{"compound": "HP2-SiS2", "system": "point defect Si_i, in the growth regime where the defect forms most readily", "method": "r2SCAN with HSE06 band edges", "formation energy with Fermi level at valence band top (charge -2) [eV]": 9.22}
{"compound": "ErPdAs", "space_group": "Pnma, orthorhombic", "system": "dilute Mn impurity", "method": "r²SCAN", "remark": "it replaces Er; 4f moments left out", "heat of solution at saturation [eV]": 0.63, "change of volume [Å³ per solute atom]": -5.6, "solute moment [μB]": 4.3}